At the vdW-DF-cx level, C18H10Cl2O2S2 (P-1) (at 2 GPa) (remark: doubtful) shows an electron effective mass of 4.98 m0.
At the HSE06 level, Ni12AlP3 (P4/mmm) (at 12 GPa) shows a computed electronic band gap of 0.00 eV.
According to LDA, Ta2W3Nb2 (R-3m) has a mean atomic volume of 16.3 A^3/atom.
According to rVV10, CO2 (R-3m) (at 0.5 GPa) has an E_onset (α = 10 μm⁻¹) of 7.511 eV, a spectral reflectance at 589 nm of 5.909 %, a RI at 589 nm of 1.642, an extinction coefficient at 589 nm of 0.000, a RI at 193 nm of 2.043 and an extinction coefficient at 193 nm of 0.000. In the lab, CO2 (solid, Pa-3) at ambient pressure shows a refractive index of 1.41 (at 589 nm).
According to rev-vdW-DF2, HfZrSnS6 (R-3) has a computed lowest direct band-gap energy E_dir of 0.788 eV.
At the HSE06+D3 level, C6H7ClO3 (P1) shows a ρ of 1.672 g/cc, a mean distance to the closest neighbouring atom of 1.187 Å, a unit-cell edge length a of 5.484 Å, a b-axis lattice constant of 5.524 Å, a c of 6.112 Å and an average Cl-site bond length (first coordination sphere) of 1.761 Å.
At the PBEsol level, Rb2K2AgAuP2 (Pm) (-1.5% biaxial strain in the (010) plane) shows a mean atomic volume of 28.3 A^3/atom.
At the PET-MAD-S 1.6 (machine-learned potential) level, CdGaAlSe3Te (P1) (remark: without LO-TO splitting) shows a highest phonon wavenumber at q = 0 (without LO–TO splitting) of 354 cm⁻¹.